tetragonal Ir2MnCr (P4/mmm), 193Ir Mössbauer spectrum by r2SCAN meta-GGA → isomer shift against Ir metal (Ir) 1.01 mm/s
MgIrSn3 (C2/m), 193Ir Mössbauer spectrum by r2SCAN meta-GGA → isomer shift against Ir metal (Ir) -0.06 mm/s
LaIrGeN (P4/nmm), 193Ir Mössbauer spectrum by r2SCAN meta-GGA → isomer shift against Ir metal (Ir) -0.56 mm/s
tetragonal AlIr2Sc (P4/mmm), 193Ir Mössbauer spectrum by r2SCAN meta-GGA → isomer shift against Ir metal (Ir) 0.15 mm/s
monoclinic IrFeRbO6 (C2), 193Ir Mössbauer spectrum by r2SCAN meta-GGA → isomer shift against Ir metal (Ir) 1.60 mm/s
rhombohedral Ag3IrSc4 (R-3m), 193Ir Mössbauer spectrum by r2SCAN meta-GGA → isomer shift against Ir metal (Ir) 2.01 mm/s
tetragonal InIr4Ti3 (P4/mmm), 193Ir Mössbauer spectrum by r2SCAN meta-GGA → isomer shift against Ir metal (Ir) 0.71 mm/s
cubic IrRuMgSb (F-43m), 193Ir Mössbauer spectrum by r2SCAN meta-GGA → isomer shift against Ir metal (Ir) -1.06 mm/s, quadrupole splitting (Ir) 0.00 mm/s